Calculated properties

r2SCAN gives a Zn atom (bonded to 5 O at 1.97 to 2.24 Å) in a-InGaZnO (In:Ga:Zn = 2:2:1) (defect-free, quenched sample 5) (remark: such values missed their lab check; a learned potential made the glass) a nuclear quadrupole coupling constant C_Q of ⁶⁷Zn of -12.8 MHz and an EFG asymmetry parameter η of 0.57.

r2SCAN gives a Zn atom (bonded to 3 O; to 5 O without the defect; 2.23 Å from the defect) at an O vacancy (charge +2; the missing O was bonded to 1 Ga and 3 Zn; nearest metals Zn at 2.2 Å, Ga at 2.5 Å, Zn at 2.6 Å, Zn at 2.7 Å and Zn at 3.4 Å) in amorphous In-Ga-Zn oxide (In:Ga:Zn = 1:3:6) (remark: such values missed their lab check; a learned potential made the glass) a nuclear quadrupole coupling constant C_Q of ⁶⁷Zn of 47.5 MHz and an EFG asymmetry parameter η of 0.47.

LAK on r²SCAN geometries predicts that a Zn atom (bonded to 4 O; 2.78 Å from the defect) at interstitial H (charge +1; as a hydroxyl; nearest metals In at 2.5 Å, In at 2.7 Å, In at 2.7 Å, Zn at 2.8 Å and Zn at 3.0 Å) in a-InGaZnO (In:Ga:Zn = 5:1:6) (remark: such values missed their lab check; a learned potential made the glass) has a nuclear quadrupole coupling constant C_Q of ⁶⁷Zn of 24.3 MHz.

HSE06 on r²SCAN geometries gives a Zn atom (neighbours O at 1.91, 1.94, 2.03 and 2.03 Å; nearest metal Zn at 2.94 Å; 4.0 Å from the defect) at an O vacancy (charge +2; the missing O was bonded to 4 In; nearest metals In at 2.1 Å, In at 2.3 Å, In at 2.6 Å, In at 2.7 Å and Zn at 3.0 Å) in amorphous In-Zn oxide (In:Zn = 1:1) (remark: such values missed their lab check; a learned potential made the glass; includes a lasting rearrangement of the glass) a nuclear quadrupole coupling constant C_Q of ⁶⁷Zn of 35.2 MHz and an EFG asymmetry parameter η of 0.24.

LAK on r²SCAN geometries gives a Zn atom (bonded to 4 O; 3.68 Å from the defect) at an O vacancy (charge 0; the missing O was bonded to 2 In and 2 Zn; nearest metals Zn at 1.6 Å, In at 1.7 Å, In at 2.4 Å, Zn at 2.4 Å and Zn at 3.7 Å) in a-InGaZnO (In:Ga:Zn = 2:1:3) (remark: such values missed their lab check; a learned potential made the glass) a nuclear quadrupole coupling constant C_Q of ⁶⁷Zn of 20.0 MHz.

r²SCAN with semicore states gives a Zn atom (bonded to 4 O at 1.92 to 1.99 Å) (the higher in coupling of 2 such) in InGaZnO₄ in a low-density amorphous state at 5.53 g/cm³ (defect-free, quenched sample 6) (remark: such values missed their lab check; a learned potential made the glass) a nuclear quadrupole coupling constant C_Q of ⁶⁷Zn of -8.8 MHz.

LAK on r²SCAN geometries predicts that a Zn atom (bonded to 4 O; 2.89 Å from the defect) at an O vacancy holding one H (charge -1; as H on metal; the missing O was bonded to 1 In, 1 Ga and 2 Zn; nearest metals In at 1.4 Å, In at 2.1 Å, In at 2.1 Å, Zn at 3.0 Å and Ga at 3.4 Å) in a-InGaZnO (In:Ga:Zn = 4:2:3) (remark: such values missed their lab check; a learned potential made the glass; metals trap two of the electrons, and in HSE06 such forms are almost never as stable as charge +1) has a nuclear quadrupole coupling constant C_Q of ⁶⁷Zn of 37.8 MHz.

r2SCAN predicts that a Zn atom (bonded to 4 O; to 5 O without the defect; 2.22 Å from the defect) at an O vacancy (charge 0; the missing O was bonded to 2 In and 2 Zn; nearest metals Zn at 1.6 Å, In at 2.0 Å, Zn at 2.2 Å, In at 2.6 Å and Zn at 2.7 Å) in amorphous oxide of In and Zn in the atomic ratio 1:3 (remark: such values missed their lab check; a learned potential made the glass; it may ionize in a larger cell) has a nuclear quadrupole coupling constant C_Q of ⁶⁷Zn of -12.9 MHz and an EFG asymmetry parameter η of 0.82.

HSE06 on r²SCAN geometries gives a Zn atom (bonded to 5 O; 2.94 Å from the defect) at interstitial H (charge -1; as H on metal; nearest metals Ga at 1.8 Å, In at 1.8 Å, Zn at 2.9 Å, In at 3.0 Å and In at 3.3 Å) in a-InGaZnO (In:Ga:Zn = 3:1:2) (remark: such values missed their lab check; a learned potential made the glass; usually not the lowest form at this charge; the sign means little, as η is near 1) a nuclear quadrupole coupling constant C_Q of ⁶⁷Zn of 19.5 MHz.

r2SCAN predicts that a Zn atom (with a share of the trapped electrons; neighbours O at 1.95, 2.09 and 2.10 Å; nearest metal Zn at 2.46 Å; 3.05 Å from the defect) at interstitial H (charge -1; as a hydroxyl; nearest metals Zn at 2.5 Å, Zn at 2.6 Å, Zn at 2.7 Å, Zn at 3.0 Å and Zn at 3.0 Å) in amorphous oxide of Ga and Zn in the atomic ratio 1:5 (remark: such values missed their lab check; a learned potential made the glass; it may ionize in a larger cell; metals trap two of the electrons, and in HSE06 such forms are almost never as stable as charge +1) has a nuclear quadrupole coupling constant C_Q of ⁶⁷Zn of -15.4 MHz and an EFG asymmetry parameter η of 0.81.

r2SCAN gives a Zn atom (bonded to 4 O at 1.91 to 2.19 Å) in a-InGaZnO (In:Ga:Zn = 2:1:2) (defect-free, quenched sample 3) (remark: such values missed their lab check; a learned potential made the glass) a nuclear quadrupole coupling constant C_Q of ⁶⁷Zn of 33.8 MHz and an EFG asymmetry parameter η of 0.72.

r2SCAN predicts that a Zn atom (with a share of the trapped electrons; neighbours O at 1.96, 1.99 and 2.04 Å; nearest metal Zn at 2.48 Å; 2.11 Å from the defect) at an O vacancy holding one H (charge -1; as H on metal; the missing O was bonded to 1 In, 1 Ga and 2 Zn; nearest metals Zn at 1.6 Å, In at 1.6 Å, Zn at 2.1 Å, Zn at 2.4 Å and Ga at 2.9 Å) in a-InGaZnO (In:Ga:Zn = 1:1:4) (remark: such values missed their lab check; a learned potential made the glass; it may ionize in a larger cell; metals trap two of the electrons, and in HSE06 such forms are almost never as stable as charge +1) has a nuclear quadrupole coupling constant C_Q of ⁶⁷Zn of 27.0 MHz and an EFG asymmetry parameter η of 0.16.

r2SCAN predicts that a Zn atom (bonded to 4 O; 3.57 Å from the defect) at an O vacancy holding one H (charge +1; as H on metal; the missing O was bonded to 1 In and 2 Ga; nearest metals In at 1.9 Å, Ga at 2.4 Å, Ga at 2.7 Å, Zn at 3.2 Å and Zn at 3.3 Å) in amorphous In-Ga-Zn oxide (In:Ga:Zn = 2:1:1) (remark: such values missed their lab check; a learned potential made the glass; the sign means little, as η is near 1) has a nuclear quadrupole coupling constant C_Q of ⁶⁷Zn of -21.0 MHz and an EFG asymmetry parameter η of 0.90.

HSE06 on r²SCAN geometries predicts that a Zn atom (bonded to 4 O at 1.98 to 2.04 Å) in amorphous oxide of In and Zn in the atomic ratio 1:5 (defect-free, quenched sample 1) (remark: such values missed their lab check; a learned potential made the glass) has a nuclear quadrupole coupling constant C_Q of ⁶⁷Zn of -19.2 MHz.

LAK on r²SCAN geometries gives a Zn atom (bonded to 4 O; 3.00 Å from the defect) at interstitial H (charge -1; as H on metal; nearest metals Zn at 1.6 Å, Ga at 2.6 Å, Zn at 2.6 Å, Zn at 3.0 Å and Ga at 3.1 Å) in amorphous oxide of Ga and Zn in the atomic ratio 1:1 (remark: such values missed their lab check; a learned potential made the glass; usually not the lowest form at this charge; the sign means little, as η is near 1) a nuclear quadrupole coupling constant C_Q of ⁶⁷Zn of 15.5 MHz.

LAK on r²SCAN geometries gives a Zn atom (bonded to 4 O; 2.32 Å from the defect) at interstitial H (charge +1; as a hydroxyl; nearest metals Zn at 2.3 Å, Zn at 2.4 Å, In at 2.4 Å, Zn at 2.4 Å and In at 2.8 Å) in amorphous oxide of In and Zn in the atomic ratio 1:2 (remark: such values missed their lab check; a learned potential made the glass; the sign means little, as η is near 1) a nuclear quadrupole coupling constant C_Q of ⁶⁷Zn of 10.4 MHz.

r²SCAN with semicore states gives a Zn atom (bonded to 4 O at 1.94 to 2.06 Å) in amorphous In-Ga-Zn oxide (In:Ga:Zn = 1:2:1) (defect-free, quenched sample 2) (remark: such values missed their lab check; a learned potential made the glass) a nuclear quadrupole coupling constant C_Q of ⁶⁷Zn of -19.9 MHz.